Calculated properties

With a thermal average over PBEsol's bands (fitted to HSE06's), we obtain for ordered Sc0.5Ga0.5N in Pmc21 an n-type conductivity effective mass from HSE06 bands of 0.316 m_e.
With a thermal average over PBEsol's bands (fitted to HSE06's), we obtain for HgCd2S3 in Cc an n-type conductivity effective mass from HSE06 bands of 0.147 m_e.